Calculated properties

ωB97X-D3(BJ) predicts that gaseous InI3 (name: indium triiodide) has a central atom–ligand distance d(In–I) of 2.595 Å and a θ_I-In-I of 120 °.